First-principles data

With r²SCAN+rVV10, we obtain for KCuThS3 (Cmcm) a formation energy per atom of -1.69 eV/atom.
Calculations on MnRuAl3 (I4mm) with DFT (r2SCAN) yield a formation energy per atom of -0.50 eV/atom.
With DFT (r2SCAN), we obtain for Sc2PdGe3 (P63/mmc) a formation energy per atom of -0.69 eV/atom.
With r²SCAN+rVV10, we obtain for Sn2SbTe2 (R-3m) a formation energy per atom of -0.20 eV/atom.
With DFT (r2SCAN), we obtain for Ta2Fe4GaAl (P4/mmm) a formation energy per atom of -0.22 eV/atom.
With DFT (r2SCAN), we obtain for LiPt2Sn3 (P63/mmc) a formation energy per atom of -0.47 eV/atom.
Calculations on Ca2Sn3O8 (R-3m) with DFT (r2SCAN) yield a formation energy per atom of -2.33 eV/atom.
Calculations on mercury(II) selenide (P-3m1) with r²SCAN+D4 yield a formation energy per atom of -0.14 eV/atom. As measured, HgSe (F-43m) has a formation enthalpy of -43.3 kJ/mol.
With r²SCAN+rVV10, we obtain for Cu2SeS (P-4m2) a formation energy per atom of -0.23 eV/atom.
With DFT (r2SCAN), we obtain for Cr2Os6C (P-3m1) a formation energy per atom of 0.03 eV/atom.
Calculations on 1T-tantalum carbosulfide with vdW-DF-cx yield a formation energy per atom of -1.03 eV/atom.
Calculations on Ca4La3Mg5Ag6Au5Te7 (P4mm) with DFT-PBEsol yield a formation energy per atom of -0.92 eV/atom.
With DFT (r2SCAN), we obtain for ScHf3C4 (Cmmm) a formation energy per atom of -0.92 eV/atom.
Calculations on MgTi2Ta2N6 (C2/m) with DFT (r2SCAN) yield a formation energy per atom of -1.46 eV/atom.
Calculations on CuAg2Zn3 (P4/mmm) with DFT (r2SCAN) yield a formation energy per atom of -0.05 eV/atom.
With r²SCAN+rVV10, we obtain for LiCuB3N3I2 (P2) a formation energy per atom of -1.13 eV/atom.
Calculations on CrFeAl4 (P1) with DFT (r2SCAN) yield a formation energy per atom of -0.14 eV/atom.
Calculations on Ca3Ta2Nb4O12 (Pmm2) with DFT (r2SCAN) yield a formation energy per atom of -2.92 eV/atom.
Calculations on Cu6V2SeS7 (R3m) with r²SCAN+rVV10 yield a formation energy per atom of -0.68 eV/atom.
Calculations on Ge2AsSe (R-3m) with DFT-PBEsol yield a formation energy per atom of -0.07 eV/atom.
With r²SCAN+U, we obtain for V2SiO4 (Imma) a formation energy per atom of -2.59 eV/atom.
Calculations on BaZnSiS4 (Ama2) with r²SCAN+rVV10 yield a formation energy per atom of -1.40 eV/atom.
Calculations on Co4Be2Ge3 (R-3m) with DFT (r2SCAN) yield a formation energy per atom of -0.12 eV/atom.
With DFT-PBEsol, we obtain for KNa8V3O3S9 (P21) a formation energy per atom of -1.37 eV/atom.
With r²SCAN+rVV10, we obtain for CsMo2O6 (R3m) (no spin) a formation energy per atom of -2.21 eV/atom.
Calculations on CdI2-type iridium ditelluride with r²SCAN+D4 yield a formation energy per atom of -0.31 eV/atom.
With DFT (r2SCAN), we obtain for AgScO2 (Pna21) a formation energy per atom of -2.26 eV/atom.
With vdW-DF-cx, we obtain for Y2InTe4 (P3m1) a formation energy per atom of -1.01 eV/atom.
With DFT (r2SCAN), we obtain for Ni3H4 (Pm-3m) a formation energy per atom of -0.02 eV/atom.
With r²SCAN+rVV10, we obtain for La4O4Se3 (Amm2) a formation energy per atom of -3.16 eV/atom.
With r²SCAN+rVV10, we obtain for Be2GeTe3 (R3m) a formation energy per atom of -0.28 eV/atom.
With DFT-PBEsol, we obtain for La3Cu3P4 (I-43d) a formation energy per atom of -0.91 eV/atom.